Calculations on a Ga atom (bonded to 4 O; 3.96 Å from the defect) at an O vacancy holding one H (charge +1; as H on metal; the missing O was bonded to 3 Ga; nearest metals Ga at 1.8 Å, Ga at 2.3 Å, Ga at 3.1 Å, Zn at 3.1 Å and Ga at 3.5 Å) in amorphous GaZnO_x (Ga/Zn = 5/1) with DFT (r2SCAN) (remark: not checked against measurements; a learned potential made the glass; without the cell's charged background, about 0.2 eV higher per unit of positive charge; with the core hole its sign may differ) yield a Ga 1s binding energy shift without final-state effects, relative to the Ga average in the defect-free film of 0.38 eV and an initial-state contribution to the Ga 1s binding energy shift, referenced to the same atom with no defect present of 0.31 eV.